First-principles data

Q: What does RPBE give for the (11-22) surface of NiAs-type CuSn in P63/mmc?
A: The RPBE adsorption energy of N is 1.31 eV.

Task: estimate the RPBE result for the (104) surface of Mn3FeAl4 in P4/mmm (slab: large).
Answer: RPBE adsorption energy of N -0.47 eV

Q: What does RPBE give for a (221) slab of W$_{5}$Pt$_{3}$ intermetallic in Cmmm?
A: The RPBE adsorption energy of N is -2.09 eV.

Task: estimate the RPBE result for a (111) slab of WPt intermetallic in Fd$\bar{3}$m.
Answer: RPBE adsorption energy of N -2.11 eV

Q: What does RPBE give for a (10$\bar{1}$) slab of Dy$_{5}$SiS$_{5}$ in Cm?
A: The RPBE adsorption energy of N is -0.61 eV.

Task: estimate the RPBE result for the (010) surface of Sc5In in Cmmm.
Answer: RPBE adsorption energy of N -3.48 eV

Task: estimate the RPBE result for a (110) slab of Mg$_{17}$Al$_{11}$Sn intermetallic in Cm.
Answer: RPBE adsorption energy of N -0.66 eV

Q: What does RPBE give for scandium germanide (Sc$_{3}$Ge$_{4}$) in Cmcm?
A: The RPBE adsorption energy of N is -0.16 eV.